Computed values

At the r²SCAN level, Sb substituting for Pt (11-fold site) in Pt2Si [P31m] (1 in 18) shows a ΔE$_{sub}$ of 2.40 eV.

At the rMS-RPBEl level, Ca$_2$MgS$_3$ [No. 71] (remark: doubtful) shows a m$_e$* of 0.44 mₑ.

According to PET-OMat-S (machine-learned potential), Ag4MoWO8 [F-43m] (remark: doubtful: the cell and its end members may not have kept one structure) has a formation energy referenced to the Fd-3m phases of Ag$_2$MoO$_4$ and Ag$_2$WO$_4$ of -0.101 meV per atom.

According to LDA, Se substituting for Te in Sc5SbTe4 [I4/m] (1 in 12) (remark: doubtful: it includes the strain energy of another functional's geometry) has a ΔE$_{sub}$ of -1.06 eV.

According to vdW-DF3-opt2, Nb$_2$Ru$_5$Ti$_3$ [No. 123] (remark: doubtful: it includes the strain energy of another functional's geometry) has a formation energy from the elements of -0.54 eV per atom.

According to GGA-PBEsol, a Mn-for-Au substitution in L12 AuCu$_3$ (1/8 substitution) has an electronic DOS in a window of about ±0.4 eV centered on the Fermi energy of 0.327 states/eV per atom, a spin polarization near the Fermi level of -11.70 %, a total magnetization of the cell of 3.495 μ_B and a max. atomic spin moment m$_s$ of 3.563 μ_B.

According to MS0, Ni$_3$Y$_2$ [No. 64] (remark: doubtful: it includes the strain energy of another functional's geometry) has a formation energy from the elements of -0.37 eV per atom.

At the GGA-PBEsol level, Ti substituting for In (site 3 of 3) in In3N2P [Cmc21] (1 in 12) shows a ΔE$_{sub}$ of -1.79 eV.